Simulation summary

At the GFN1-xTB (tight binding) level, Co$_3$NiSi$_8$ (space group Cmmm) (+0.5% biaxial strain parallel to (001)) shows a volume of 13.9 Å³ per atom.

At the LAK level, HfO$_4$Zr (space group Cmmm) (remark: doubtful: it includes the strain energy of another functional's geometry) shows an energy relative to the R-3m structure of -58.24 meV/atom.

According to HSE06@PBE, MgHg3Zn2S6 (space group P3m1) (-2.25% uniaxial strain along [0001], other dimensions held) has a computed smallest direct gap of 1.315 eV.

According to LDA, Li4AgF5 (space group R-3m) (+3% biaxial strain in the (0001) plane) has a computed band gap of 2.17 eV.